Simulation summary

ordered Ta₁.₅Nb₀.₅IrAl₃ [P3m1]
functional: BEEF-vdW
calculated bandgap: 0.00 eV

Ti4Mo [I4/m], (101) surface, 8.7 Å film
functional: SCAN+rVV10
workfunction: 3.76 eV

CrNbTe₅ [P2₁/m]
functional: DFT (r2SCAN)
longitudinal wave speed cL in a polycrystal: 2.474 km/s
shear sound speed (polycrystalline): 1.417 km/s
Debye temperature (elastic): 152.9 K

LaPdIn4Ga2 [P4/mmm], neutral H interstitial, 32-atom cell, from the pure elements
functional: BEEF-vdW
remark: doubtful: it includes the strain energy of another functional's geometry
formation energy E_f: 0.82 eV

Al₃As₂GaIn₂P₄ [C2]
functional: GFN1-xTB (tight binding)
bulk modulus K: 69 GPa

gamma-Ge3N4 [Fd-3m], Be substituting for Ge (6-fold site), 1 in 12
functional: DFT (PBEsol)
energy of substitution: 0.89 eV

ordered W₀.₅Mo₀.₅S₁.₅Se₀.₅ [C2/m], 2D slab, 2L
functional: DFT (LDA)
E_vac − E_VBM: 5.85 eV

ε-tricobalt nitride, arsenic-for-nitrogen substitution (As_N), substitution level 1/6
functional: DFT (r2SCAN)
lattice parameter a: 4.639 Å
lattice parameter c: 4.421 Å
average distance from the dopant site to its 6 nearest neighbors: 2.268 Å
atomic volume change ΔΩ/Ω0: 8.245 %

In₂N₈Sc₃Y₃ [Pm], neutral native yttrium interstitial (Yᵢ), 32-atom supercell
functional: DFT (r2SCAN)
max. displacement of host atoms: 0.570 Å

Sr2PdAg [Fm-3m], (110) surface, 13.2 Å film
functional: hybrid DFT (HSE06)
remark: doubtful
electronic density of states near the Fermi level (within about 0.2 eV): 0.425 states/eV per atom

Pt₂RhSc₄Zn [R3̄m]
functional: DFT (LDA)
electronic density of states near the Fermi level (within about 0.2 eV): 0.605 states/eV per atom

Ta2CN [Cmc21], O substituting for N, 1 in 8
functional: hybrid DFT (HSE06)
electronic density of states near the Fermi level (within about 0.4 eV): 0.406 states/eV per atom